Simulation summary

Within r2SCAN meta-GGA, GeIrSc (Pnma) (after r2SCAN structural relaxation, unit cell with b < a < c) is found to have a ballistic conductance per unit area across the (001) plane of 0.163 ×10¹⁵ S/m², a ballistic conductance per unit area across the (100) plane of 0.130 ×10¹⁵ S/m², a ballistic conductance per unit area across the (010) plane of 0.170 ×10¹⁵ S/m², a ballistic conductance per unit area across the (110) plane of 0.160 ×10¹⁵ S/m², a ballistic conductance per unit area across the (101) plane of 0.155 ×10¹⁵ S/m² and a ballistic conductance per unit area across the (011) plane of 0.178 ×10¹⁵ S/m².
Cu$_{2}$ZnZr$_{3}$ (Fd$\bar{3}$m) (geometry optimized at the r²SCAN level) was studied in LAK, where its ballistic conductance per unit area across the (001) plane equals 0.411 ×10¹⁵ S/m², its ballistic conductance per unit area across the (110) plane equals 0.408 ×10¹⁵ S/m² and its ballistic conductance per unit area across the (111) plane equals 0.413 ×10¹⁵ S/m².